Task: estimate the r²SCAN with a full core hole result for an O atom (neighbours Ga at 1.80 Å (which has 4 O), Ga at 1.85 Å (4 O), In at 2.39 Å (6 O)) in a-In-Ga-O (cation ratio In:Ga = 1:2) (pristine, quenched model 6, 1 eV broadening, energies calibrated against the measured ZnO peak) (remark: such values missed their lab check; a learned potential made the glass).
Answer: onset energy of the oxygen K-edge NEXAFS spectrum at the 0.25 Mb level 532.28 eV, center of gravity of the O K-edge absorption from 528 to 548 eV 538.36 eV, photon energy of the 1st of 3 absorption maxima at the oxygen K edge 534.5 eV, O K-edge absorption peak energy (2nd of 3 peaks) 541.7 eV and O K-edge XAS peak energy E_peak (3rd of 3) 545.3 eV

Q: What does r²SCAN with a full core hole give for an O atom (neighbours Ga at 1.83 Å (which has 4 O), Ga at 1.84 Å (4 O), Zn at 1.94 Å (4 O); 2.25 Å from the defect) at an O vacancy (charge 0; the missing O was bonded to 2 Ga and 1 Zn; nearest metals Ga at 1.4 Å, Ga at 1.7 Å, Zn at 2.3 Å, Ga at 3.1 Å and Ga at 3.1 Å) in a-Ga-Zn-O (cation ratio Ga:Zn = 2:1) (1 eV broadening, energies calibrated against the measured ZnO peak) (remark: such values missed their lab check; a learned potential made the glass)?
A: The onset energy of the oxygen K-edge NEXAFS spectrum at the 0.25 Mb level is 532.68 eV, the center of gravity of the O K-edge absorption from 528 to 548 eV is 538.89 eV, the photon energy of the 1st of 2 absorption maxima at the oxygen K edge is 535.3 eV and the O K-edge absorption peak energy (2nd of 2 peaks) is 545.8 eV.

Q: What does r²SCAN with half a core hole give for an O atom (neighbours Zn at 1.92 Å (which has 4 O), Zn at 2.02 Å (5 O), In at 2.15 Å (5 O), In at 2.23 Å (6 O)) in amorphous In-Zn oxide (In:Zn = 2:1) (defect-free, quenched sample 7, 1 eV broadening, energy scale calibrated to ZnO's measured peak) (remark: such values missed their lab check; a learned potential made the glass)?
A: The onset energy of the oxygen K-edge NEXAFS spectrum at the 0.25 Mb level is 531.69 eV, the center of gravity of the O K-edge absorption from 528 to 548 eV is 538.66 eV, the photon energy of the 1st of 6 absorption maxima at the oxygen K edge is 533.2 eV, the O K-edge absorption peak energy (2nd of 6 peaks) is 534.9 eV, the O K-edge XAS peak energy E_peak (3rd of 6) is 537.3 eV and the location of the 4th of 6 maxima in the O K-edge absorption cross-section is 538.6 eV.

Q: What does LAK with a full core hole on r²SCAN geometries give for an O atom (neighbours Ga at 1.86 Å (which has 4 O), Ga at 1.98 Å (5 O), In at 2.18 Å (6 O), In at 2.26 Å (5 O); 3.97 Å from the defect) at an O vacancy (charge 0; the missing O was bonded to 2 In and 1 Ga; nearest metals In at 1.7 Å, In at 1.9 Å, Ga at 2.6 Å, Ga at 3.1 Å and Ga at 3.4 Å) in amorphous oxide with a metal composition of In:Ga:Zn = 3:2:1 (1 eV broadening, energies calibrated against the measured ZnO peak) (remark: such values missed their lab check; a learned potential made the glass)?
A: The onset energy of the oxygen K-edge NEXAFS spectrum at the 0.25 Mb level is 532.74 eV, the center of gravity of the O K-edge absorption from 528 to 548 eV is 538.83 eV, the photon energy of the 1st of 3 absorption maxima at the oxygen K edge is 535.0 eV, the O K-edge absorption peak energy (2nd of 3 peaks) is 539.0 eV and the O K-edge XAS peak energy E_peak (3rd of 3) is 540.4 eV.